Compound	System	Theory	Remark	Initial-state ΔBE(O 1s) vs. the O mean in the defect-free film [eV]	Defect-induced initial-state shift in the O 1s binding energy of the same atom [eV]
a-InGaZnO4 cooled at a rate of 270 × 10¹² K/s	O atom (bonded to 4 In; 3.51 Å from the defect) at an O vacancy (charge 0; the missing O was bonded to 3 In and 1 Ga; nearest metals In at 1.5 Å, In at 2.1 Å, In at 2.4 Å, Ga at 2.8 Å and In at 3.7 Å)	r²SCAN	not checked against measurements; a learned potential made the glass; with the core hole its sign may differ	0.06	0.04